First-principles data

| Crystal | Space group | Case | Functional | Remark | Result | experiment |
|---|---|---|---|---|---|---|
| In2Bi2Te5 | P-3m1 | Zn substituting for In, 1 in 8 | r2SCAN+rVV10 | doubtful: it includes the strain energy of another functional's geometry | substitution energy E_sub 0.10 eV | - |
| (110) HfIn3Sc2 surface | P4/mmm, tetragonal | 4.5 Å slab | MACE-MPA-0 (machine-learned potential) | - | surface energy σ 1.01 J m-2 | - |
| (100) BiNi surface | Cmcm, orthorhombic | 5.5 Å slab | HSE03+SOC | - | calculated E_gap 0.00 eV | bulk BiNi (B8_1, P63/mmc): band gap 0 eV (a metal, no gap) |
| (10-10) La3PtRh2Sn3 surface | P-62m, hexagonal | 6.5 Å slab | r²SCAN | - | density of states N(E) averaged over approximately E_F ± 0.2 eV 0.554 states/eV per atom | - |
| (100) AsGaInP surface | Pmm2, orthorhombic | 10.1 Å slab | PBEsol | - | ionization potential 4.95 eV | - |
| NiCu8 | I4/mmm | (001) surface, 3.6 Å film | N12 | - | density of states N(E) averaged over approximately E_F ± 0.2 eV 0.456 states/eV per atom | - |
| (010) BaBiCdPSr surface | Cmc21, orthorhombic | 17.0 Å slab | r²SCAN | - | CBM depth below vacuum 2.14 eV | - |
| NbPdGa | I4mm | (110) surface, 6.1 Å film | PBEsol | - | surface energy σ 1.95 J m-2 | - |
| CrCu4FeS8Sn2 | I-4m2, tetragonal | - | HSE06 | - | highest spin magnetic moment among all atomic sites 3.574 Bohr magnetons | - |
| GaTe5Y6 | C2/m, monoclinic | - | r2SCAN+D3(BJ)-ATM | - | E_f -1.52 eV atom⁻¹ | - |
| Ba5O14V5 | P-3m1, trigonal | titanium-on-vanadium substitution (Ti_V) (site 2 of 3), 1 of 5 replaced | LDA | doubtful: it includes the strain energy of another functional's geometry | substitution energy E_sub -1.72 eV | - |
| Cd3PbS2Se2 | Cm, monoclinic | - | HSE06 | - | atomic volume 28.4 Å³ per atom | - |
| TiZn3Zr2 | P4/mmm, tetragonal | - | PBEsol | - | atomic volume 16.8 Å³ per atom | - |
| B2 RuAl | Pm-3m | Rh substituting for Ru, 1 in 16 | r2SCAN+SOC | - | density of states N(E) averaged over approximately E_F ± 0.4 eV 0.708 states/eV per atom | - |
| PdCuSn | P4/nmm | - | OFR2 | - | calculated E_gap 0.00 eV | - |
| L11 PdAg | R-3m | - | WC | - | density of states N(E) averaged over approximately E_F ± 0.4 eV 0.507 states/eV per atom | - |